First-principles data

C18H12N2O2 in P-1
functional: r2SCAN+rVV10
N 2p orbital occupancy per atom: 3.3
centre of gravity of the occupied N 2p states with respect to the top of the valence band: -3.61 eV

RaGd2Si3O10 in P21/m
functional: r²SCAN
Gd 5d orbital occupancy per atom: 1.1
centre of gravity of the occupied Gd 5d states with respect to the top of the valence band: -2.78 eV
Gd 4f orbital occupancy per atom: 7.1
centre of gravity of the occupied Gd 4f states with respect to the top of the valence band: -2.01 eV
Si 3p orbital occupancy per atom: 0.9
centre of gravity of the occupied Si 3p states with respect to the top of the valence band: -3.99 eV

BaSm2ZnO5 in Pnma
functional: r²SCAN
Ba 5p orbital occupancy per atom: 5.9
centre of gravity of the occupied Ba 5p states with respect to the top of the valence band: -11.51 eV
Sm 5d orbital occupancy per atom: 1.3
centre of gravity of the occupied Sm 5d states with respect to the top of the valence band: -2.69 eV
Zn 3d orbital occupancy per atom: 9.9
centre of gravity of the occupied Zn 3d states with respect to the top of the valence band: -5.06 eV

Pt5ZnBi in P4/mmm
functional: r²SCAN
Bi 6p orbital occupancy per atom: 3.2
occupied Bi 6p band center relative to the Fermi level: -4.01 eV

BaZn2Hf2O7 in I4/mmm
functional: r²SCAN
O 2p orbital occupancy per atom: 5.1
centre of gravity of the occupied O 2p states with respect to the top of the valence band: -2.33 eV

C4H4N8 in P21/c
functional: r2SCAN+rVV10
C 2p orbital occupancy per atom: 2.8
centre of gravity of the occupied C 2p states with respect to the top of the valence band: -4.50 eV
H 1s orbital occupancy per atom: 0.7
centre of gravity of the occupied H 1s states with respect to the top of the valence band: -6.20 eV
N 2p orbital occupancy per atom: 3.0
centre of gravity of the occupied N 2p states with respect to the top of the valence band: -4.28 eV

C8H22CeCl3O3 in P-1
functional: r2SCAN+rVV10
Ce 5d orbital occupancy per atom: 1.2
centre of gravity of the occupied Ce 5d states with respect to the top of the valence band: -4.73 eV
Ce 4f orbital occupancy per atom: 1.2
centre of gravity of the occupied Ce 4f states with respect to the top of the valence band: -0.30 eV
H 1s orbital occupancy per atom: 0.6
centre of gravity of the occupied H 1s states with respect to the top of the valence band: -6.06 eV

Zr2Co2Ga in C2/c
functional: r²SCAN
Ga 4p orbital occupancy per atom: 2.6
occupied Ga 4p band center relative to the Fermi level: -2.94 eV

Ti4Ni3Pd in R-3m
functional: r²SCAN
Ti 3d orbital occupancy per atom: 2.9
occupied Ti 3d band center relative to the Fermi level: -2.14 eV
Ni 3d orbital occupancy per atom: 8.8
occupied Ni 3d band center relative to the Fermi level: -2.39 eV
Pd 4d orbital occupancy per atom: 9.2
occupied Pd 4d band center relative to the Fermi level: -4.27 eV

CsGaBP2O8(OH) in P21/c
functional: r²SCAN
O 2p orbital occupancy per atom: 5.0
centre of gravity of the occupied O 2p states with respect to the top of the valence band: -2.95 eV

ThS2Br2 in C2/m
functional: r2SCAN+rVV10
Th 6d orbital occupancy per atom: 2.2
Th 5f orbital occupancy per atom: 0.6
centre of gravity of the occupied Th 5f states with respect to the top of the valence band: -1.78 eV
S 3p orbital occupancy per atom: 4.2
centre of gravity of the occupied S 3p states with respect to the top of the valence band: -2.55 eV
Br 4p orbital occupancy per atom: 5.3

CuAl(SO4)2 in C2/m
functional: r²SCAN
Cu 3d orbital occupancy per atom: 9.7
centre of gravity of the occupied Cu 3d states with respect to the top of the valence band: -0.43 eV
Al 3p orbital occupancy per atom: 0.6
centre of gravity of the occupied Al 3p states with respect to the top of the valence band: -8.77 eV
S 3p orbital occupancy per atom: 1.2
centre of gravity of the occupied S 3p states with respect to the top of the valence band: -9.23 eV

Ni6GeB2 in Immm
functional: r²SCAN
Ni 3d orbital occupancy per atom: 8.8
occupied Ni 3d band center relative to the Fermi level: -2.32 eV
Ge 4s orbital occupancy per atom: 1.4
occupied Ge 4s band center relative to the Fermi level: -10.40 eV
Ge 4p orbital occupancy per atom: 3.1
occupied Ge 4p band center relative to the Fermi level: -5.18 eV

AgBi4S7 in Cm
functional: r2SCAN+rVV10
Ag 4d orbital occupancy per atom: 9.6
occupied Ag 4d band center relative to the Fermi level: -3.83 eV
Bi 6s orbital occupancy per atom: 1.9
occupied Bi 6s band center relative to the Fermi level: -10.23 eV
Bi 6p orbital occupancy per atom: 2.2
S 3p orbital occupancy per atom: 4.7

CuAuAl in I4mm
functional: r²SCAN
Cu 3d orbital occupancy per atom: 9.8
occupied Cu 3d band center relative to the Fermi level: -3.30 eV
Au 5d orbital occupancy per atom: 9.6
occupied Au 5d band center relative to the Fermi level: -5.66 eV
Al 3p orbital occupancy per atom: 2.5
occupied Al 3p band center relative to the Fermi level: -4.51 eV

CeAu3Al7 in R-3c
functional: r²SCAN
Al 3p orbital occupancy per atom: 2.2
occupied Al 3p band center relative to the Fermi level: -3.70 eV

C4H6NiO6 in P21/c
functional: r2SCAN+U+rVV10
Ni 3d orbital occupancy per atom: 8.2
centre of gravity of the occupied Ni 3d states with respect to the top of the valence band: -2.16 eV
H 1s orbital occupancy per atom: 0.5
centre of gravity of the occupied H 1s states with respect to the top of the valence band: -5.37 eV
C 2p orbital occupancy per atom: 2.2
centre of gravity of the occupied C 2p states with respect to the top of the valence band: -5.63 eV

CaMgInSn in Pmmm
functional: r²SCAN
In 5s orbital occupancy per atom: 1.5
occupied In 5s band center relative to the Fermi level: -5.30 eV
In 5p orbital occupancy per atom: 2.6
occupied In 5p band center relative to the Fermi level: -2.44 eV
Sn 5s orbital occupancy per atom: 1.6
occupied Sn 5s band center relative to the Fermi level: -7.18 eV

MgInGa in F-43m
functional: r²SCAN
Ga 4p orbital occupancy per atom: 2.9
occupied Ga 4p band center relative to the Fermi level: -3.12 eV

BaZn2In in R3m
functional: r²SCAN
Ba 5p orbital occupancy per atom: 6.0
occupied Ba 5p band center relative to the Fermi level: -13.92 eV
Zn 3d orbital occupancy per atom: 10
occupied Zn 3d band center relative to the Fermi level: -7.40 eV
In 5s orbital occupancy per atom: 1.7
occupied In 5s band center relative to the Fermi level: -5.20 eV

Fe3CuSb12 in R-3
functional: r²SCAN
Fe 3d orbital occupancy per atom: 7.1
occupied Fe 3d band center relative to the Fermi level: -1.48 eV
Cu 3d orbital occupancy per atom: 9.6
occupied Cu 3d band center relative to the Fermi level: -3.87 eV
Sb 5s orbital occupancy per atom: 1.7
occupied Sb 5s band center relative to the Fermi level: -9.21 eV

AgPdO2 in Pmna
functional: r²SCAN
Ag 4d orbital occupancy per atom: 9.4
centre of gravity of the occupied Ag 4d states with respect to the top of the valence band: -3.86 eV
Pd 4d orbital occupancy per atom: 8.5
centre of gravity of the occupied Pd 4d states with respect to the top of the valence band: -2.45 eV
O 2p orbital occupancy per atom: 4.9
centre of gravity of the occupied O 2p states with respect to the top of the valence band: -4.48 eV

HfTi2NiCu2Al3 in Amm2
functional: r²SCAN
Cu 3d orbital occupancy per atom: 9.6
occupied Cu 3d band center relative to the Fermi level: -3.75 eV
Al 3p orbital occupancy per atom: 2.6
occupied Al 3p band center relative to the Fermi level: -3.20 eV

ZrWB2 in Amm2
functional: r²SCAN
Zr 4d orbital occupancy per atom: 3.0
occupied Zr 4d band center relative to the Fermi level: -3.24 eV
W 5d orbital occupancy per atom: 4.9
occupied W 5d band center relative to the Fermi level: -3.24 eV
B 2p orbital occupancy per atom: 2.5
occupied B 2p band center relative to the Fermi level: -4.76 eV

LaAsO3 in P21/c
functional: r²SCAN
As 4p orbital occupancy per atom: 1.7
centre of gravity of the occupied As 4p states with respect to the top of the valence band: -3.76 eV
O 2p orbital occupancy per atom: 4.8
centre of gravity of the occupied O 2p states with respect to the top of the valence band: -2.76 eV

ZrNb6Sn6 in P6/mmm
functional: r²SCAN
Sn 5p orbital occupancy per atom: 2.7
occupied Sn 5p band center relative to the Fermi level: -3.07 eV

SrFe2O4 in P21/c
functional: r2SCAN+U
Fe 3d orbital occupancy per atom: 5.7
centre of gravity of the occupied Fe 3d states with respect to the top of the valence band: -4.66 eV
O 2p orbital occupancy per atom: 5.2
centre of gravity of the occupied O 2p states with respect to the top of the valence band: -2.14 eV

EuSnBr4 in R-3m
functional: r2SCAN+rVV10
Eu 5d orbital occupancy per atom: 1.2
Eu 4f orbital occupancy per atom: 6.9
occupied Eu 4f band center relative to the Fermi level: -0.14 eV
Sn 5s orbital occupancy per atom: 2.0
occupied Sn 5s band center relative to the Fermi level: -7.08 eV
Sn 5p orbital occupancy per atom: 1.4

Sc3MnRh4 in P4/mmm
functional: r²SCAN
Sc 3d orbital occupancy per atom: 1.8
occupied Sc 3d band center relative to the Fermi level: -2.52 eV
Mn 3d orbital occupancy per atom: 5.5
occupied Mn 3d band center relative to the Fermi level: -2.71 eV
Rh 4d orbital occupancy per atom: 8.5
occupied Rh 4d band center relative to the Fermi level: -2.63 eV

CsSrNbO4 in P21/m
functional: r²SCAN
Cs 5p orbital occupancy per atom: 5.9
centre of gravity of the occupied Cs 5p states with respect to the top of the valence band: -6.35 eV
Nb 4d orbital occupancy per atom: 2.7
centre of gravity of the occupied Nb 4d states with respect to the top of the valence band: -2.30 eV
O 2p orbital occupancy per atom: 5.0
centre of gravity of the occupied O 2p states with respect to the top of the valence band: -1.15 eV

Ba2AcNpO6 in P21/c
functional: r2SCAN+U
Ba 5p orbital occupancy per atom: 5.9
centre of gravity of the occupied Ba 5p states with respect to the top of the valence band: -12.11 eV
Ac 6d orbital occupancy per atom: 1.1
centre of gravity of the occupied Ac 6d states with respect to the top of the valence band: -3.27 eV
Ac 5f orbital occupancy per atom: 0.5
centre of gravity of the occupied Ac 5f states with respect to the top of the valence band: -2.65 eV

Ba3Sc2PuO9 in P-3m1
functional: r2SCAN+U
Ba 5p orbital occupancy per atom: 5.9
centre of gravity of the occupied Ba 5p states with respect to the top of the valence band: -11.29 eV
Sc 3d orbital occupancy per atom: 1.3
centre of gravity of the occupied Sc 3d states with respect to the top of the valence band: -2.66 eV
Pu 6d orbital occupancy per atom: 1.7
centre of gravity of the occupied Pu 6d states with respect to the top of the valence band: -3.77 eV